At the HSE level, a neutral Y vacancy defect in YNiGa [Pnma] (24-atom host supercell, chemical potentials taken from the elemental phases) (remark: doubtful: it includes the strain energy of another functional's geometry) shows an E_form of 3.18 eV. According to PET-OMat-S (machine-learned potential), a neutral H interstitial in GaBP2 [P-4m2] (32-atom cell, from the pure elements) has an E_form of 1.05 eV. At the r²SCAN level, a neutral Sr-on-Al antisite in SrAl2S4 [Cccm] (28-atom cell, from the pure elements) shows an E_form of 1.34 eV. According to GGA-PBEsol, a neutral Na-on-K antisite (site 1 of 2) in K2NaGaI4 [P2/m] (32-atom cell, from the pure elements) has an E_form of 0.46 eV. At the MACE-MPA-0 (machine-learned potential) level, a neutral K vacancy defect in K2FeCuC6N6 [P-1] (32-atom host supercell, chemical potentials taken from the elemental phases) shows an E_form of 3.46 eV. At the SCAN+rVV10 level, a neutral Pd vacancy defect (site 4 of 4) in Pd4Te5S3 [P3m1] (36-atom host supercell, chemical potentials taken from the elemental phases) (remark: doubtful: it includes the strain energy of another functional's geometry) shows an E_form of 1.35 eV. According to PET-MAD-S 1.6 (machine-learned potential), a neutral Si-on-Cu antisite (site 2 of 3) in Sr2NiCu3Si2 [P3m1] (32-atom host supercell, chemical potentials taken from the elemental phases) has an E_form of -0.60 eV. At the GGA-PBEsol level, a neutral Be vacancy defect (site 2 of 3) in Be3HgZn2Te6 [P3m1] (36-atom host supercell, chemical potentials taken from the elemental phases) shows an E_form of 1.18 eV. According to SCAN, a neutral Ar interstitial in La2SnI2 [P-3m1] (35-atom host supercell, chemical potentials taken from the elemental phases) (remark: doubtful: it includes the strain energy of another functional's geometry) has an E_form of 0.89 eV. At the HSE level, a neutral Nb vacancy defect in NbTi3Si3Ge [Pm] (32-atom host supercell, chemical potentials taken from the elemental phases) (remark: doubtful: it includes the strain energy of another functional's geometry) shows an E_form of 1.55 eV. At the r²SCAN level, neutral interstitial S in Cd5Zn2STe6 [P1] (28-atom host supercell, chemical potentials taken from the elemental phases) shows an E_form of 0.90 eV. According to GGA-PBEsol, a neutral Li-on-La antisite in double perovskite LiLa2RuO6 (40-atom host supercell, chemical potentials taken from the elemental phases) (remark: not the ground state) has an E_form of 6.38 eV.